Computed values

At the RPBE ΔSCF on r2SCAN+rVV10 geometries level, a surface Ru atom (bonded to H and 9 Ru, and to Al of the adsorbate; level with the adsorbate-free surface's top heavy atom) beside reacted AlHMe2 (split into CH4Al (on Ru) and CH3 (on Ru)) on clean Ru(0001) (coverage 0.99 per nm²) (remark: its lab check passed, but had no case like this; other products may be lower) shows a core-level Ru 3d5/2 binding energy (from the Fermi level, calibrated to one measured line) of 279.77 eV and a core-level Ru 3d5/2 binding-energy shift (relative to the substrate's own line) of -0.23 eV.